First-principles data

| Compound | Symmetry | System | Method | Result | measured |
|---|---|---|---|---|---|
| TaW | P2/m | +1% uniaxial deformation along [100] | DFT-r2SCAN | density of electronic states g(E) within roughly 0.2 eV on either side of the Fermi level 0.732 states/eV per atom; strain energy per atom 0.954 meV per atom; uniaxial stress (tension positive) 1.756 GPa | - |
| HfW2TaSi4 | Pm | - | DFT-PBEsol | density of electronic states g(E) within roughly 0.4 eV on either side of the Fermi level 0.489 states/eV per atom | - |
| Zn5S3Se2 | R3m | -2.4% uniaxial strain along [1-100] | DFT (LDA) | mean atomic volume 19.7 A^3/atom | - |
| scandium aluminate | R32 | - | SevenNet-l3i5 (machine-learned potential) | Hill-averaged shear modulus G_H 95.68 GPa; E_Hill 246.8 GPa; c11 351.9 GPa; c12 154.1 GPa; c13 117.2 GPa; c33 295.7 GPa | ScAlO3 (perovskite, Pnma): shear modulus = 140 GPa (isotropic aggregate value) |
| O4Sr2Zr | I4/mmm | constrained to the Sr2IrO4 lattice | DFT-PBEsol | nearest-neighbor distance averaged over all atoms 2.100 angstrom; mean Zr-site bond distance (CN = 6) 2.002 angstrom | - |
| antifluorite potassium hexachlorostannate | - | under biaxial strain of +2.25% in the (001) plane, other dimensions fixed | DFT-PBE | nearest-neighbor distance averaged over all atoms 2.736 angstrom; shortest center-to-vertex distance in the Cl coordination polyhedron 2.466 angstrom; d_max from Cl to its first coordination shell 2.475 angstrom | - |
| Na2Nb2O3S3 | R3 | - | DFT-PBE | ΔE_f -1.57 eV/atom | - |
| gupeiite (triiron silicide) | - | at 10 gigapascals | DFT-PBEsol | magnetization M 1.08 μB per atom | Fe3Si (DO3, Fm-3m) at ambient pressure: saturation moment per atom = 1.2 μB (extrapolated to 0 K) |
| ordered SnS0.5Se1.5 | P3m1 | - | r²SCAN+D3(BJ) | mean atomic volume 24.4 A^3/atom | - |
| Au2FeMn | Pmmm | - | DFT-PBEsol | ΔE_f 0.12 eV/atom | - |
| MoNbRu6 | P4/mmm | - | DFT-PBE | ΔE_f -0.07 eV/atom | - |
| MnFe6Pt | P4/mmm | - | DFT-PBEsol | ΔE_f 0.03 eV/atom | - |
| PbMnO3 | P63/mmc | - | DFT-PBE | density ρ 7.833 g/cc; nearest-neighbor distance averaged over all atoms 2.088 angstrom; unit-cell edge length a 5.553 angstrom; unit-cell parameter c 4.923 angstrom; mean Pb-site bond distance (CN = 12) 2.897 angstrom | - |
| CRe2SiY | Cmcm | ε_biax = -1% in the (001) plane | SevenNet-0 (machine-learned potential) | mean atomic volume 15.6 A^3/atom | - |
| Al5CoNi3Ru | Amm2 | -1.5% uniaxial deformation along [010] | DFT-PBE | density of electronic states g(E) within roughly 0.2 eV on either side of the Fermi level 0.464 states/eV per atom; DOS spin polarization near E_F -2.23 %; maximum spin magnetic moment on a single atom 0.650 μB; strain energy per atom 2.176 meV per atom; uniaxial stress (tension positive) -3.601 GPa | - |
| Br6Cs3Y | Fm-3m | at 3 gigapascals | DFT-PBEsol | computed lowest direct bandgap 4.338 eV | - |